## the second intermediate in the aqueous cleavage of the B-N bond of B(NH2)2-NHB(NH2)2 (a cluster model of boron nitride) by HF2⁻, 3 further explicit waters, etchant at 1 mol/L, associative path; at this point: adduct
B3LYP-D4/C-PCM results
r(B–N_leaving): 1.593 Å
interatomic distance between B and F in the new bond: 1.439 Å
angle of the new bond relative to the bond to the leaving group: 106 °